{"compound": "Al3PAs2", "space_group": "Pm", "system": "Sb substituting for P (site 1 of 2), 1 in 8", "method": "HSE06", "remark": "doubtful: it includes the strain energy of another functional's geometry", "substitution energy [eV]": 1.2}
{"compound": "Mg2LaInSi", "space_group": "I4mm", "system": "(100) facet, 6.6 Å film", "method": "AM05", "remark": "doubtful", "density of states within about 0.2 eV of the Fermi level [states/eV per atom]": 0.789}
{"compound": "Sr5Ta4O15", "space_group": "P-3m1", "method": "SevenNet-l3i5 (machine-learned potential)", "volume [Å³/atom]": 14}
{"compound": "Nb5In2", "space_group": "C2/m", "method": "LDA", "density of states within about 0.2 eV of the Fermi level [states/eV per atom]": 0.923}
{"compound": "SnGeO4", "space_group": "I41md", "system": "(110) facet, 9.2 Å film", "method": "TM", "ionization energy [eV]": 8.0}
{"compound": "Ru2AuAl3", "space_group": "P4/mmm", "system": "(110) facet, 6.5 Å film", "method": "PBEsol", "remark": "doubtful", "density of states within about 0.2 eV of the Fermi level [states/eV per atom]": 0.556}
{"compound": "Sr2CdSb2", "space_group": "Cmc21", "system": "(100) surface, 4.7 Å film", "method": "PET-MAD-S 1.6 (machine-learned potential)", "surface energy [J/m2]": 0.7}
{"compound": "monoclinic NaSbS2", "space_group": "C2/c", "system": "(001) facet, 11.3 Å film", "method": "r2SCAN", "electron affinity [eV]": 3.9}
{"compound": "CoCrS2Br2", "space_group": "P21/m", "method": "HSE03", "net moment [μB/atom]": 0.5}
{"compound": "TaRu2", "space_group": "I41/amd", "system": "(001) facet, 12.0 Å film", "method": "HSEsol", "remark": "doubtful", "work function [eV]": 5.1}
{"compound": "In6AsSb5", "space_group": "P-1", "method": "LDA", "density of states within about 0.4 eV of the Fermi level [states/eV per atom]": 0.571}
{"compound": "YFeIrSi2", "space_group": "I-4m2", "system": "(100) facet, 8.0 Å film", "method": "PBEsol+DMFT", "calculated band gap [eV]": 0.0}
{"compound": "KNaTeBr6", "space_group": "P312", "system": "(11-20) facet, 7.3 Å film", "method": "r2SCAN", "ionization energy [eV]": 6.8}
{"compound": "MgLaPt", "space_group": "P4/nmm", "method": "TM", "density of states within about 0.4 eV of the Fermi level [states/eV per atom]": 0.706}
{"compound": "Y2Ga3Al3", "space_group": "R-3m", "system": "(10-11) facet, 10.4 Å film", "method": "HSE06", "calculated band gap [eV]": 0.0}
{"compound": "HfTa3WC5", "space_group": "I4mm", "system": "(110) facet, 6.7 Å film", "method": "r2SCAN", "work function [eV]": 3.5}
{"compound": "TaP", "space_group": "I41md", "system": "Nb substituting for Ta, 5.56% Nb", "method": "r2SCAN", "lattice constant a [Å]": 3.320, "lattice constant c [Å]": 11.45, "mean distance from the doped site to its 6 nearest neighbours [Å]": 2.535, "change in volume per atom [%]": 0.138}
{"compound": "Sc6InAlN8", "space_group": "Cm", "method": "HSE06", "calculated widest gap near the Fermi level [eV]": 1.639, "calculated gap between filled and empty levels [eV]": 1.639}
{"compound": "Zr2TiRh3", "space_group": "Immm", "system": "(001) facet, 7.3 Å film", "method": "PBEsol", "density of states within about 0.2 eV of the Fermi level [states/eV per atom]": 0.684}
{"compound": "CoNi4", "space_group": "I4/m", "system": "(001) surface, 3.5 Å film", "method": "PBEsol+DMFT", "largest lasting moment of a d shell in the paramagnet [μB]": 1.758, "largest instantaneous moment of a d shell [μB]": 1.906}
{"compound": "Nb2Se", "space_group": "P4/nmm", "system": "freestanding sheet, 2 layers", "method": "r2SCAN+D3(BJ)", "mean distance to the nearest neighbour [Å]": 2.715, "height between the outermost atoms [Å]": 17.06, "mean spacing of the layers [Å]": 9.874}
{"compound": "Cu2HgSiS4", "space_group": "Pmn21", "system": "Hf_Hg, 1 in 4", "method": "HSE06", "substitution energy [eV]": -1.1}
{"compound": "MgZn2O3", "space_group": "I-4m2", "system": "V_Mg[0], 30-atom cell", "method": "PBEsol", "net spin moment of the cell [μB]": 1.999, "largest spin moment on one atom [μB]": 0.223}
{"compound": "BaSF", "space_group": "C2/m", "system": "(100) facet, 8.8 Å film", "method": "HSE12s", "electron affinity [eV]": 1.0}
{"compound": "Hf2IrSi2", "system": "(100) slab, about 8 Å thick (on the ordered crystal's own axes), with Co for the outermost Ir", "method": "HSE06", "calculated band gap [eV]": 0.0}
{"compound": "LaRuIrP2", "space_group": "P4/nmm", "system": "(100) facet, 8.4 Å film", "method": "PET-OMAD-S (machine-learned potential)", "surface energy [J/m2]": 1.4}
{"compound": "monoclinic fergusonite LuNbO4", "system": "Re_Lu, 1 in 4", "method": "sX-LDA", "calculated widest gap near the Fermi level [eV]": 1.503, "calculated gap between filled and empty levels [eV]": 1.103, "net spin moment of the cell [μB]": 2, "largest spin moment on one atom [μB]": 2.408}
{"compound": "Pb2CoWO6", "space_group": "C2/m", "system": "Fe_Co, 1 in 4", "method": "PBEsol", "remark": "not the ground state", "density of states within about 0.4 eV of the Fermi level [states/eV per atom]": 0.306, "spin polarisation near the Fermi level [%]": -96.24, "net spin moment of the cell [μB]": 13, "largest spin moment on one atom [μB]": 3.724}
{"compound": "Ta5Nb5C2N3", "space_group": "P3m1", "method": "r2SCAN", "density of states within about 0.4 eV of the Fermi level [states/eV per atom]": 0.391}
{"compound": "PtPd2Ge4", "space_group": "R-3m", "method": "PET-MAD-S 1.6 (machine-learned potential)", "shear modulus (Hill average) [GPa]": 32.39, "Young's modulus (Hill average) [GPa]": 88.59, "elastic constant C11 [GPa]": 142.7, "elastic constant C12 [GPa]": 95.36, "elastic constant C13 [GPa]": 83.13, "elastic constant C33 [GPa]": 202.0}
{"compound": "SrPt2Zn3", "space_group": "P6/mmm", "system": "Zr_Sr, 1 in 6", "method": "PBEsol", "substitution energy [eV]": 0.5}
{"compound": "CaPt3Si", "space_group": "I4mm", "system": "neutral O interstitial, 25-atom cell", "method": "AM05", "density of states within about 0.4 eV of the Fermi level [states/eV per atom]": 0.270}